First-principles data

gaseous GeMeBr2 (name: dibromo(methyl)germanium) was studied in binary-encounter-Bethe (BEB) theory on Hartree-Fock orbitals with an ωB97M-V threshold (remark: not checked against measurements), where its peak value of the total electron ionisation cross-section Q_ion equals 14.0 Å² and its electron energy at the peak of the ionisation cross section equals 62 eV.
the gas-phase reaction ReO3(NEt2) → ReO3 + NEt2 was studied in a collision-limit estimate on ωB97M-V//PBE0-D3(BJ) (remark: not checked against measurements), where its upper-bound log10 k(p→∞) at 200 °C, with k in s⁻¹ equals -18.2, its upper-bound log10 k(p→∞) at 300 °C, with k in s⁻¹ equals -11.6 and its upper-bound log10 k(p→∞) at 400 °C, with k in s⁻¹ equals -7.0.